DFT results

LDA run on InFe6Si in R-3m, moments aligned ferromagnetically finished: net moment = 1.22 μB per atom
N12 run on Fe7Pd in I4/mmm finished: net moment = 2.26 μB per atom
r²SCAN run on TiHf2O5 in Cmc21, under an applied pressure of 6 GPa finished: net moment = 0.25 μB per atom
PBEsol+SOC run on Ti2V in Fd-3m finished: net moment = 0.62 μB per atom
r²SCAN run on Pt2Ni3 in I4/mmm, on the lattice of Pt2Ag3 finished: net moment = 0.73 μB per atom
LDA run on Ni7Co in Fm-3m, (001)-plane biaxial strain: -1.5% finished: net moment = 0.73 μB per atom
GGA-PBEsol run on Ga2CuIr2CrMn2 in P-4m2 (remark: doubtful) finished: net moment = 0.59 μB per atom
r²SCAN run on Sn2Al3MnY3 in P-62m finished: net moment = 0.32 μB per atom
PBEsol+SOC run on Fe7Ni2 in P-3m1 finished: net moment = 2.14 μB per atom
LDA run on Ba2FeNi3P8 in P-4m2 finished: net moment = 0.07 μB per atom
r²SCAN run on Pd8Mn in I4/mmm finished: net moment = 0.77 μB per atom
WC run on WNiO4 in P2/c, (010)-plane biaxial strain: +2% finished: net moment = 0.33 μB per atom
GGA-PBEsol run on RhIrFe2Zr4 in P4/mmm finished: net moment = 0.24 μB per atom
r2SCAN+D3(BJ) run on Re2WS4Se2 in P-6m2 (remark: doubtful) finished: net moment = 0.13 μB per atom
r²SCAN run on V3BaO8 in C2/m finished: net moment = 0.08 μB per atom
HSE run on CuNi2 in Immm finished: net moment = 0.59 μB per atom